Simulation summary

- reaction MoCl5(g) + 13/2 Si2Cl6(g) → MoSi2(s) + 11 SiCl4(g): ωB97M(2) with measured sublimation enthalpies and rev-vdW-DF2's formation energy of the solid (remark: the same calculation in ωB97M-V missed its lab check) reaction enthalpy at 298 K -7.24 eV
- 4-atom Ni nanocluster on the CH₃-capped Si(111) surface, one CH₃ per top Si atom, most favorable lying-down configuration: r2SCAN+rVV10 (remark: may include a change of the surface itself; an atom lies within the surface; the flat form isn't level) shortest Ni-Ni distance within the cluster 2.53 Å, shortest distance to a surface H atom 1.71 Å, net Hirshfeld spin moment on the cluster 0.0 μB, adhesion energy against the free cluster frozen in this shape (positive if bound) 11.05 eV
- Al₀.₆₇Sc₀.₃₃N (wurtzite), Ca content 2.08% and Hf content 2.08% of cation sites, cell and ions relaxed to zero stress, one Al₃₀Sc₁₆HfCaN₄₈ SQS cell, single ferroelectric domain: GGA-PBEsol (remark: the same calculation in r2SCAN+rVV10 missed its lab check) piezoelectric constant d33 34.3 pm/V, piezoelectric constant d31 -12.2 pm/V, piezoelectric constant d15 -2.6 pm/V, piezoelectric constant d33,f of a clamped film (along c) 15.91 pm/V
- δ-phase ZnCl₂(100), reaction Zn* + 2 Cl* + 2 CO(g) → Zn vacancy + ZnCl2(CO)2(g) at a top Zn atom (originally bonded to 4 Cl), 1.82 nm^2 surface supercell: rev-vdW-DF2//r2SCAN+rVV10 (remark: not checked against measurements) overall reaction energy per atom removed 1.90 eV
- gas-phase dissociative electron capture by [NiCl₂(py)] producing [NiCl₂]⁻ and neutral pyridine, py: pyridine: r2SCAN-D4//ωB97X-D3(BJ) (remark: not checked against measurements) thermochemical threshold energy at 0 K -1.26 eV
- NiAl (Pm-3m), free-standing 0.61 nm thick (110) film, 3 atomic layers, with 8.6 F atoms/nm² adsorbed in an ordered layer on the top face: RPBE on rescaled r2SCAN geometries (remark: not checked against measurements) adsorption energy per F atom (against ½ F2, negative if bound, without zero-point energy) -3.53 eV
- the aqueous cleavage of the Si-N bond of Si(OH)3-N(SiH3)2 (a cluster model of silicon nitride) by HF with HCl, 3 further explicit waters, etchant at 1 mol/L, its parts already together, associative path: PBE0-D3(BJ)/SMD//B3LYP-D4 (remark: this method missed its lab check) Gibbs energy of the reactant complex relative to the separated reactants (25 °C) 12.0 kJ/mol, Gibbs energy of the first transition state relative to the separated reactants (Si-F forms and H transfer, 25 °C) 56.9 kJ/mol, Gibbs energy of the intermediate relative to the separated reactants (adduct, 25 °C) 5.6 kJ/mol, Gibbs energy of the second transition state relative to the separated reactants (Si-N breaks, 25 °C) 9.4 kJ/mol, Gibbs energy of the product complex relative to the separated reactants (25 °C) -43.2 kJ/mol
- clean W(110) surface, MoCl5 adsorbed on a full inhibitor layer of ethanethiol (bound by EtSH → C2H5S* + ½ H2; 6.1 per nm²), simulation cell cross-section 1.48 nm²: rev-vdW-DF2//r2SCAN+rVV10 (remark: not checked against measurements; the adsorbed precursor is ionized, so this holds only at about one per cell) molecular adsorption energy (negative if bound) -1.39 eV
- the reaction Ni(CH3NC(CH2)NCH3)* → Ni* + CH3NC(CH2)NCH3* on Si-terminated NiSi2(111): r2SCAN+rVV10//rev-vdW-DF2 (remark: this method puts whole depositions too far uphill) reaction energy (each species adsorbed separately) -0.39 eV
- reaction Ir(EtCp)(cod)(g) + 9/2 H2(g) → Ir(s) + 15/2 C2H4(g), cod: 1,5-cyclooctadiene: RPBE//rev-vdW-DF2 (remark: this method missed its lab check, putting depositions too far uphill) electronic reaction energy 0.51 eV, reaction free energy with each gas at 1 bar (200 °C) -1.84 eV, reaction free energy with each gas at 1 bar (300 °C) -2.40 eV, reaction free energy with each gas at 1 bar (400 °C) -2.94 eV
- NH2 adsorbed on Mo(110) precovered with 1.1 C6H6 per nm², 1.75 nm² cell: rev-vdW-DF2 (remark: this method missed its lab check on clean surfaces) formation energy (against NH3(g) and H2(g)) -1.18 eV
- a-Si₃N₄ with 4.3 NH₂/nm² and 4.3 NH/nm², etch step (*N)3Si(NH2) + HF(g) + NH3(g) → (*N)3SiF + NH3(g) + NH3(g) (HF replacing NH2, with NH3 as the proton's relay), reaction site: Si, initial bonds to N: 1.72, 1.75, 1.77 and 1.77 Å, bond broken: 1.72 Å, cell area: 1.16 nm²: r2SCAN+rVV10 (remark: one patch of a glass that a learned potential made; one site of one small amorphous model; the surface is metastable, as it has a lower form) highest occupied level of the slab (before the step, relative to vacuum) -4.52 eV, lowest unoccupied level of the slab (before the step, relative to vacuum) -0.78 eV
- P42/mnm SnO₂ with [W_Sn] = 1.7×10²¹ cm⁻³ (6.25% of Sn sites), without spin-orbit coupling, periodic arrangement of neutral dopant atoms, undoped bulk r2SCAN cell dimensions: TASK on r2SCAN geometries (remark: the same calculation in HSE06 missed its lab check; dopant states pin the Fermi level, so the carrier count is an estimate) optical effective mass along c (undoped host with as many electrons in rigid bands) 0.299 m_e, optical effective mass perpendicular to c (undoped host with as many electrons in rigid bands) 0.363 m_e
- Pt (Fm-3m), Li on Pt's site at the top of the slip by 1/6[11-2] on (111): r2SCAN meta-GGA Bader charge of Li (on the site nearest the fault plane) 0.87 e, distance from Li to its nearest atom (on the site nearest the fault plane) 2.722 Å, Bader charge of Li (far from the fault) 0.87 e, distance from Li to its nearest atom (far from the fault) 2.73 Å, relaxation volume (far from the fault) -3.8 Å³
- gas-phase reaction Mo(CO)5(OH2) → Mo(CO)4(OH2) + CO: PBE0-D3(BJ) (remark: this method missed its lab check) bond dissociation enthalpy at 298 K 148.6 kJ/mol, reaction entropy at 298 K and 1 bar 140 J/(mol K)
- a Si dangling bond (backed by three O) near the interface of SiO2 on the polar faces of 4H-SiC, 4.6 Å into the amorphous SiO2 from interface 1, the Si face, (0001), of 4H-SiC against SiO2: HSE06 hybrid DFT (remark: one site in one model; this method missed its lab check) vertical level above valence band of 4H-SiC (charge -1 to 0) 1.63 eV, relaxation energy after the vertical transition (charge -1 to 0) 1.48 eV, mass-weighted displacement ΔQ between the charge states (0/-1) 2.3 amu^½ Å
- Ru(cyclo[CCHCHCHCHCH])(chd) adsorbed on Ru(0001), chd: 1,3-cyclohexadiene: r2SCAN+rVV10//rev-vdW-DF2 (remark: the same calculation in rev-vdW-DF2 missed its lab check) formation energy (against Ru(s), CH4(g) and H2(g)) 11.42 eV
- amorphous Ga2O3, Ga atom (neighbours O at 1.89, 1.90, 1.98, 2.02, 2.08 and 2.11 Å; nearest metal Ga at 2.94 Å; 4.27 Å from the defect) at an O vacancy (charge +1; the missing O was bonded to 4 Ga; nearest metals Ga at 1.7 Å, Ga at 2.1 Å, Ga at 2.2 Å, Ga at 2.3 Å and Ga at 3.3 Å): LAK on r2SCAN geometries (remark: a learned potential made the glass; this form is never the stable one in HSE06) net s spin on the atom (in its PAW sphere) 0.003 electrons, net p spin on the atom (in its PAW sphere) 0.003 electrons, net d spin on the atom (in its PAW sphere) 0.002 electrons
- amorphous In-Ga-Zn oxide (In:Ga:Zn = 3:1:1), In atom (neighbours O at 2.01, 2.04, 2.06 and 2.16 Å; nearest metal Ga at 3.13 Å; 2.31 Å from the defect) at an O vacancy (charge +1; the missing O was bonded to 2 In and 1 Ga; nearest metals In at 1.7 Å, Ga at 2.0 Å, In at 2.3 Å, In at 3.0 Å and In at 3.4 Å): r2SCAN meta-GGA (remark: a learned potential made the glass; it may ionize in a larger cell; this form is never the stable one in HSE06) net s spin on the atom (in its PAW sphere) 0.008 electrons, net p spin on the atom (in its PAW sphere) 0.005 electrons, net d spin on the atom (in its PAW sphere) 0.005 electrons
- the reaction SiH3SiH2SiH2* → SiH2SiH2* + SiH3* on Si-terminated MnP-type RhSi(011) (axes b < a < c): rev-vdW-DF2 (remark: this method missed its lab check) activation barrier from the adsorbed reactant 0.60 eV
- ZrO₂:Y,Ge (antipolar Pbca, Y = 6.25% of cations, Ge = 3.12% of cations, compensating V_O = 1.56% of O sites), 0 GPa, Zr₂₉Y₂GeO₆₃ quasirandom supercell, single configuration: r2SCAN meta-GGA (remark: not checked against measurements) energy relative to the polar Pca21 phase -2.8 meV per formula unit
- amorphous HfO2 with 6.7 OH per nm², reaction EtSH → SEt* + H* (by S-H scission; EtSH = ethanethiol), 1.19 nm² cell, gas at 10 Pa: transition-state theory on r2SCAN+rVV10 (remark: this method missed its lab check on sticking probabilities; one patch of a glass that a learned potential made; other bonds change too; with estimated vibrations) log10 of the prefactor of the reaction from the adsorbed state in s⁻¹ (250 °C) 12.5, log10 of the rate constant of the reaction from the adsorbed state in s⁻¹ (250 °C) 9.7
- alpha-quartz O₂Si (P3₂21), pair made of C at the O position and P at the Si position (CO–PSi), charge 0, spin 1/2, about C1 symmetry, nucleus: O with 2 Si at 1.60 to 1.63 Å, 2.85 Å from the atom with the most spin: r2SCAN on HSE06 geometries quadrupole coupling eQVzz/h of ¹⁷O -4.98 MHz, net spin on the atom (in its Voronoi cell) 0.010 electrons
- amorphous InGaZnO4 of low density (5.24 g/cm³), O atom (bonded to 2 In and 1 Zn; to 3 In and 1 Zn without the defect; 2.35 Å from the defect) at an O vacancy (charge +2; the missing O was bonded to 2 In and 2 Zn; nearest metals In at 2.0 Å, Zn at 2.2 Å, Zn at 2.3 Å, Ga at 3.4 Å and Ga at 3.8 Å): r2SCAN meta-GGA (remark: such values missed their lab check; a learned potential made the glass; includes a lasting rearrangement of the glass) quadrupole coupling C_Q of ¹⁷O 3.62 MHz, field-gradient asymmetry η 0.68
- HfO₄Zr (Pc), pair made of Mg at the Hf position and H at an interstitial site (Mg_Hf–Hᵢ), polar orthorhombic phase, Hf and Zr in alternate (001) planes, charge -1, C1 symmetry, atom: the defect's H, with 1 O and 1 Zr as neighbours: r2SCAN meta-GGA bond angle O-H-Zr 70 degrees, distance H···O (to the nearest acceptor that the O-H faces) 2.07 Å, distance O···O (to the nearest acceptor that the O-H faces) 2.64 Å, angle O-H···O (to the nearest acceptor that the O-H faces) 115 degrees
- gas-phase dissociative ionization e⁻ + InMe2(iPr) → InMe2⁺ + iPr + 2 e⁻: B2GP-PLYP-D3(BJ)//ωB97X-D3(BJ) (remark: not checked against measurements) thermochemical threshold energy at 0 K 8.04 eV
- Al₂NNb₃ (P4₁32), r²SCAN geometry: r2SCAN with spin–orbit coupling + Boltzmann transport with a constant mean free path (remark: the same calculation in r2SCAN missed its lab check) apparent carrier density from the size of the mean Hall coefficient at 295 K 0.429 ×10²² cm⁻³, Hall mobility at 295 K per nm of mean free path 3.83 cm²/(V s)
- reaction TaCp(CO)2* → TaCp(CO)* + CO* on Si-terminated TaSi2(10-12): harmonic transition-state theory on optB88-vdW//rev-vdW-DF2 (remark: the same calculation in rev-vdW-DF2 missed its lab check on barriers; the surface itself rearranges; the barrier may be too low, as DFT didn't follow the whole path) log10 of the forward rate constant in s⁻¹ (200 °C) 7.2, log10 of the forward rate constant in s⁻¹ (300 °C) 8.3, log10 of the forward rate constant in s⁻¹ (400 °C) 9.1, log10 of the backward rate constant in s⁻¹ (300 °C, per site at unit coverages) 3.8
- a-In–Ga–Zn–O with cation ratio In:Ga:Zn = 3:2:1, In atom (neighbours O at 2.08, 2.16, 2.18, 2.18 and 2.28 Å; H at 1.94 Å; nearest metal Ga at 3.09 Å; 1.94 Å from the defect) at an O vacancy holding one H (charge -1; as H on metal; the missing O was bonded to 3 In and 1 Ga; nearest metals Ga at 2.0 Å, In at 2.3 Å, In at 2.3 Å, In at 2.8 Å and Zn at 3.5 Å): LAK on r2SCAN geometries (remark: such values missed their lab check, which had only other elements; a learned potential made the glass; it may ionize in a larger cell; metals trap two of the electrons, and in HSE06 such forms are almost never as stable as charge +1; includes a lasting rearrangement of the glass) quadrupole coupling C_Q of ¹¹⁵In 158 MHz, field-gradient asymmetry η 0.57
- gas-phase reaction BMe2(CH2Ph) → BMe2 + CH2Ph: ωB97M-V//PBE0-D3(BJ) (remark: not checked against measurements) bond dissociation enthalpy at 298 K 386.7 kJ/mol, Gibbs energy of reaction at 298 K and 1 bar 333 kJ/mol, Gibbs energy of reaction at 500 K and 1 bar 294 kJ/mol, Gibbs energy of reaction at 700 K and 1 bar 254 kJ/mol
- hexagonal La2O3 (P-3m1), Zr on La's site, net spin 1 μB at charge 0 and 0 μB at charge -1: HISS (remark: such values missed their lab check) vertical photoionization energy (electron release from charge -1) 1.34 eV
- gas-phase dissociative ionization e⁻ + SiEt(OMe)2 → Si(OMe)2⁺ + C2H5 + 2 e⁻: CCSD(T)//ωB97X-D3(BJ) (remark: not checked against measurements) thermochemical threshold energy at 0 K 10.10 eV